Computed values

*HCOOH → *HCOO + *H on Ru(0001) predosed with oxygen to 9.8 atoms nm⁻², supercell area of 1.02 nm²
functional: harmonic transition-state theory on optB88-vdW//rev-vdW-DF2
remark: the same calculation in rev-vdW-DF2 missed its lab check on clean surfaces' barriers
log10 kf(200 °C) in s⁻¹: 6.1
log10 kf(300 °C) in s⁻¹: 7.2
log10 kf(400 °C) in s⁻¹: 8.0
300 °C reverse rate constant per site at unit coverages, log10(k/s⁻¹): 4.5